[r2SCAN] ZnInGaO4 (R3m), Sc on In's site, ordered model, neutral: interatomic separation r(Sc-O) for the 6 O atoms closest to Sc = 2.15 Å, Sc–O bond-stretching force constant (6 nearest O neighbours) = 2.8 eV/Å²
[r2SCAN] a-In–Ga–Zn–O with cation ratio In:Ga:Zn = 1:3:6, Zn atom (bonded to 4 O; 3.45 Å from the defect) at an O vacancy holding one H (charge -1; as H on metal; the missing O was bonded to 1 Ga and 3 Zn; nearest metals Ga at 1.8 Å, Zn at 1.9 Å, Zn at 2.2 Å, Zn at 2.6 Å and Zn at 3.3 Å) (remark: not checked against measurements; a learned potential made the glass; metals trap two of the electrons, and in HSE06 such forms are almost never as stable as charge +1; without the cell's charged background, about 0.2 eV higher per unit of positive charge; with the core hole its sign may differ): initial-state chemical shift of the Zn 1s binding energy from its mean in the defect-free film = 0.02 eV, Zn 1s binding energy shift in the initial-state approximation, relative to the same atom without the defect = 0.10 eV
[r²SCAN+rVV10] hcp Ru(0001) / one sheet of 2H-MoS2 / hcp Ru(0001) junction, listed from the bottom up, matched at 4:3:4 surface cells, strained by up to 1%, each crystal's close-packed rows turned from the last one's by 30° then 30°, taking the sheet's zigzag rows (remark: an idealized interface): interlayer spacing (between the lower Ru and the 2H-MoS2) = 2.25 Å, shortest Ru-S distance (between the lower Ru and the 2H-MoS2) = 2.37 Å, shortest Ru-Mo distance (between the lower Ru and the 2H-MoS2) = 3.78 Å
[rev-vdW-DF2] one Au adatom on pristine θ-TaN(0001) with Ta termination: nearest Ta neighbor distance at the minimum-energy binding site = 2.71 Å, perpendicular height over the clean surface's highest atom, in the most favorable site = 2.09 Å, Bader charge at the lowest-energy site = -0.64 e, abs(ms) of the adatom from Hirshfeld partitioning, lowest-energy adsorption site = 0.00 μ_B
[ωB97M-V//PBE0-D3(BJ)] gas-phase reaction CH2C(NH2)NH2 → CH2CNH2 + NH2 (remark: not checked against measurements): ΔH_298K of reaction = 427.0 kJ/mol
[HISS] undercoordinated Si site (three C neighbors, one dangling bond) to which F has been added near the boundary between SiO2 and the polar planes of 4H-SiC (model 2), 0.8 Å into the 4H-SiC from interface 1, the Si face, (0001), of 4H-SiC against SiO2 (remark: one site in one model; the site was built around H, so may be tight; a lower structure may be missing; not checked against measurements): passivation reaction energy referenced to F2 molecules, with the Fermi level at midgap of 4H-SiC (negative = exothermic) = -5.28 eV, passivation reaction energy (negative if exothermic) from HF, releasing 1/2 H2 (Fermi level at mid-gap of 4H-SiC) = -2.24 eV
[ωB97M-V/SMD//B3LYP-D4] aqueous-phase Ge–Ge cleavage reaction of GeF3-GeH3 (a cluster model for Ge) with HF, 3 further explicit waters, etchant at 1 mol/L, associative path (remark: this method missed its lab check): electronic energy of the reactant complex relative to the isolated reactants = -20.8 kJ/mol, electronic energy change from the isolated reactants to the first TS (germanium–fluorine bond formation and hydrogen transfer) = -20.9 kJ/mol, ΔEel(separated reactants → intermediate adduct) = -43.1 kJ/mol, electronic energy of the second transition state relative to the separated reactants (Ge-O forms, Ge-Ge breaks and H transfer) = 132.4 kJ/mol, product complex (PC) electronic energy relative to infinitely separated reactants = -27.5 kJ/mol
[rev-vdW-DF2] Rh(211) with adsorbed cyclo-C(CH)CHCHCHCH: minimum adsorbate–surface C–Rh distance = 2.01 Å, carbon–hydrogen bond length in the adsorbate = 1.14 Å, max. C-C bond length (adsorbate) = 1.48 Å
[PW6B95-D3(BJ)//ωB97X-D3(BJ)] pre-reaction adduct for gas-phase formation of Hf(CH3)I3 and SiI(OSiH3)3 from HfI4 and Si(CH3)(OSiH3)3, singlet; second reactant: a molecular model of a methyl; surface modeled: a low-k organosilicate (remark: not checked against measurements): enthalpy at 298 K with respect to the infinitely separated reactants = -49.8 kJ/mol
[r²SCAN+rVV10] gaseous 2,2,2-trifluoroethanol (CF3CH2OH), C atom (bonded to 3 F and C), isolated molecule: minimum C–F bond length = 1.34 Å, C-F bond length (max) = 1.35 Å, d_C-C = 1.51 Å
[r²SCAN+rVV10] Bi-substituted, oxygen-deficient TiO2 (α-PbO2 type, 2 Ti replaced and 1 O removed per 8 f.u.), lowest arrangement found, stress-free, space group P1 (remark: not checked against measurements; the α-PbO2-type cell is probably only metastable; the α-PbO2-type cell is partly reconstructed; the α-PbO2-type cell's phonons weren't tested): lattice constant along the shortest axis = 4.743 Å, length of the intermediate cell axis = 5.157 Å, longest lattice parameter = 5.546 Å, cell volume divided by the number of formula units = 33.85 Å3, maximum atomic displacement from ideal positions = 0.84 Å
[RPBE//rev-vdW-DF2] BH3* + F* → BH2* + HF* over Ir(111) at an F precoverage of 7.8 per nm², 1.03 nm² cell: transition-state energy relative to the separately adsorbed reactants = 0.63 eV, TS energy shift, covered minus clean surface, gas-referenced = 0.25 eV
[LC-ωPBE-D3(BJ)/SMD//B3LYP-D4] hydrolysis of the Ge-H bond of Ge(SiH3)2F-H (SiGe cluster model) in water, 3 further explicit waters, in pure water, associative path (remark: this method missed its lab check): Gibbs free energy of the reactant complex relative to the separated reactants at 25 °C = 16.8 kJ/mol, ΔG(INT) vs. separated reactants (adduct, 25 °C) = 15.8 kJ/mol, free energy of the second transition state (Ge–H bond breaking with 4 hydrogen transfers) with respect to the isolated reactants at 25 °C = 134.5 kJ/mol, G_rel of the product complex (25 °C, reference: infinitely separated reactants) = 5.7 kJ/mol
[rev-vdW-DF2//r²SCAN+rVV10] amorphous HfO2 surface bearing 6.7 OH groups per nm², reaction Hf(NO3)4 → Hf(NO3)3* + NO3*, 1.19 nm² cell (remark: r2SCAN+rVV10 missed its lab check on barriers; a higher saddle may lie on the way; one patch of a glass that a learned potential made): energy of the transition state with respect to the separated reactants = -1.75 eV
[rev-vdW-DF2//r²SCAN+rVV10] α-cristobalite SiO2(101) with 4.9 single silanols per nm², etch step (*O)3Si(OH) + HF(g) + MeOH(g) → (*O)3SiF + CH3OH(g) + H2O(g) (HF replacing OH, with MeOH as the proton's relay), 1.63 nm² cell (remark: not checked against measurements): joint adsorption energy of both molecules prior to reaction, with negative values for bound states = -1.33 eV, overall reaction energy, separated reactants to separated products = -0.30 eV, energy of reaction from the isolated reactants to the adsorbed products, without desorption = -1.34 eV, E_des,total (both gaseous products) = 1.04 eV
[r²SCAN-D4//rev-vdW-DF2] solid In(hfac)(Me)2, molecular crystal, space group I41/a, 8 formula units per primitive cell, an ordered model of a disordered crystal (remark: the same calculation in rev-vdW-DF2 missed its lab check on differences between like compounds; the volume may be wrong, to judge by measurements; a free molecule has an imaginary mode): electronic sublimation energy (no vibrational corrections) = 91.0 kJ/mol, latent heat of sublimation at 298 K = 84.7 kJ/mol, change in D4 dispersion energy on sublimation (static, gas minus crystal) = 46.2 kJ/mol
[PW6B95-D3(BJ)//ωB97X-D3(BJ)] RhCl2 + HCl abstraction channel of the gas-phase H + RhCl3 reaction (remark: the same calculation in ωB97M-V missed its lab check on activation energies; a ground state's spin is unsure): enthalpic barrier on the quartet potential energy surface at 298 K with respect to infinitely separated reactants = -166.2 kJ/mol
[r2SCAN] an extra Ru atom in amorphous Si3N4, charge +1, mean over cells' lowest sites (remark: this method missed its lab check; a learned potential made the glass; the guest binds to a flaw of the glass in some cells): separation of the ruthenium atom from its closest neighbor = 2.04 Å
[unimolecular rate theory on ωB97M-V//PBE0-D3(BJ)] gaseous cyclo[C(CH2CH3)CH2CH2CH2CH2CH], 10 Pa in 100 Pa of N2 (remark: this method missed its lab check on main-group rates; faster routes may be missing): log k upper limit (base 10, k in s⁻¹) for total one-step unimolecular decomposition at 100 °C = -24.1, log k upper limit (base 10, k in s⁻¹) for total one-step unimolecular decomposition at 200 °C = -15.8, log k upper limit (base 10, k in s⁻¹) for total one-step unimolecular decomposition at 300 °C = -9.9, log k upper limit (base 10, k in s⁻¹) for total one-step unimolecular decomposition at 400 °C = -5.6, lower bound on decomposition temperature T_dec, defined by a total one-step unimolecular rate of 0.01 s⁻¹ = 515 °C
[PBEsol ΔSCF on r²SCAN+rVV10 geometries] (2×1)-reconstructed Si(100) surface with each dimer atom capped by one H, Ir atom (in C10H14IrO4; bonded to 4 O, and to Si of the surface) of the adsorbed product of the step Si-H* + Ir(acac)3 → Si-Ir(acac)2* + Hacac, coverage 0.85 per nm² (remark: its lab check passed, but had no case like this; its calibration, in a metal, may not carry over; the product may have lower forms; less sure for a transition metal in a compound): Ir 4f7/2 XPS binding energy referred to the vacuum level of the surface before adsorption and calibrated to a single measured peak = 66.06 eV
[ωB97M-V//ωB97X-D3(BJ)] OH neutral loss (TaO(OH)⁻ → TaO⁻, gas phase) (remark: not checked against measurements): fragmentation energy at 0 K = 5.40 eV
[PBE0-D3(BJ)/SMD//B3LYP-D4 with no outer waters] aqueous conversion of [Zr(O2)(H2O)6]²⁺ (distorted dodecahedral, singlet, ligand bound by 2 O) to [Zr(HO2)(OH)(H2O)5]²⁺ (dodecahedral, singlet, ligand bound by 1 O and 1 OH, protonated at coordinated O), balanced by liquid water; ligand, in any protonation state: peroxide (remark: not checked against measurements): change in standard Gibbs free energy at 25 °C = 9.0 kJ/mol
[r²SCAN molecular dynamics] bare Cu(111), one impact of a neutral 5 eV H atom, incident along the normal, aimed at a point 0.1 Å from the highest Cu atom, on a line that passes 0.10 Å from Cu at the top and 1.36 Å from Cu 2.1 Å below the top, slab at 0 K, depths below the host's highest atom, negative above it (remark: one trajectory, not a mean; leaves out the loss to the electrons, which may be larger): projectile depth at 0.3 fs = -2.81 Å, projectile depth at 2.2 fs = -2.18 Å, projectile depth at 4 fs = -1.54 Å, projectile depth at 6.2 fs = -0.90 Å, projectile depth at 6.5 fs = -0.90 Å, projectile depth at 8.5 fs = -1.44 Å
[ωB97M-V/SMD//B3LYP-D4 with no outer waters] aqueous conversion of [Fe(CH3S)(H2O)5]²⁺ (octahedral, sextet, ligand bound by 1 thiol S) to [Fe(CH3S)(H2O)4]²⁺ (square pyramidal, sextet, ligand bound by 1 thiol S), balanced by liquid water; ligand, in any protonation state: methanethiolate (remark: not checked against measurements; a ligand is largely a radical, so the oxidation state is only formal): change in standard Gibbs free energy at 25 °C = 21.8 kJ/mol
[CCSD(T)//ωB97X-D3(BJ)] gaseous TiOF, name: fluorooxotitanium (remark: not checked against measurements): IE_v = 8.19 eV, IE_ad = 7.65 eV, vertical EA = 1.32 eV
[r2SCAN] Ti (No. 194), Mo diffusing by the vacancy mechanism, on Ti's site, paired with a vacancy of Ti (remark: not checked against measurements): Eb(solute–vacancy), with Eb > 0 for attraction = 0.15 eV
[r²SCAN+rVV10 with PBEsol's Born charges and ε∞] rutile-phase TiO2, (101) film at +0.5% biaxial strain, space group P1, the ideal rutile cell's axes, single domain at 0 K and fixed strain (remark: this method missed its lab check; its symmetry isn't settled; undoped rutile TiO2 comes out much too soft): avg. static dielectric constant κ = 413, static εr perpendicular to the film surface = 428, a-axis static dielectric constant = 328, static relative permittivity along the b axis = 341, c-axis static dielectric constant = 570
[rev-vdW-DF2] subsurface interstitial O under the Al/Sc-terminated Al3Sc(111) surface, the most weakly bound atom of an adsorbed layer of 4.6 O atoms/nm² (4 per cell), with the others left on the surface, most stable site 2.15 to 4.3 Å deep: lowest of the three vibrational frequencies of O (host atoms fixed) = 374 cm⁻¹, middle of the three vibrational frequencies of O (host atoms fixed) = 463 cm⁻¹, ν_max(O) (highest of 3 modes, fixed host) = 474 cm⁻¹
[HSE06 (partly with r²SCAN force constants) + T-matrix and Boltzmann transport] rock-salt MgO, Mg-site Cr, charge +1, 3 unpaired electrons, no free-carrier scattering, 1e20 defects/cm³ (remark: the same calculation in r2SCAN missed its lab check on dopants that give free carriers; the defect's scattering is probably a little low; leaves out scattering by the defect's spin or reorientation): defect contribution to the mean phonon scattering rate at 2 THz = 0.11 ns⁻¹, defect contribution to the mean phonon scattering rate at 3 THz = 0.51 ns⁻¹, defect contribution to the mean phonon scattering rate at 4 THz = 1.8 ns⁻¹, defect contribution to the mean phonon scattering rate at 6 THz = 20 ns⁻¹, defect contribution to the mean phonon scattering rate at 8 THz = 55 ns⁻¹, defect contribution to the mean phonon scattering rate at 12 THz = 74 ns⁻¹
[HSE06] alpha-GeTe, Ge-site C (remark: this charge state isn't settled): minimum C–Ge interatomic distance in charge state 0 = 2.00 Å, Δr(C) from the lattice site, q = 0 = 2.76 Å, minimum C–Ge interatomic distance in charge state -2 = 2.02 Å, Δr(C) from the lattice site, q = -2 = 2.51 Å
[r²SCAN+rVV10] free-standing defect-free h-BN monolayer with one Pt adatom, at 4% biaxial tensile strain (remark: this method missed its lab check): binding energy at the most stable site, relative to the free atom (positive = bound) = 2.01 eV, energy at the penetration transition state, referenced to the free atom = 2.72 eV, adsorption energy at the most stable site relative to bulk Pt, negative if more stable than the bulk = 4.10 eV, E_f of the penetration transition state (μ_Pt = bulk Pt) = 8.83 eV
[HSE06-D3(BJ)//r²SCAN+rVV10] hydroxylated α-Al2O3(0001), with 15.3 bridging OH per nm², reaction O-SiMe3* + ZnEt2 → O-ZnEt* + SiMe3Et (inhibitor's displacement; following O-H* + SiMe3(NMe2) → O-SiMe3* + HNMe2; the grafted Si is bonded to one O of the surface), 1.37 nm² cell (remark: not checked against measurements): pre-reaction adsorption energy, negative when bound = -0.93 eV, reaction energy ΔE, separated reactants → separated products = -0.07 eV, reaction energy at the most stable site found, from separated reactants to separated products = -0.38 eV, energy of reaction from isolated reactants to adsorbed products, before any product desorbs = -0.73 eV, desorption energy of the volatile product = 0.66 eV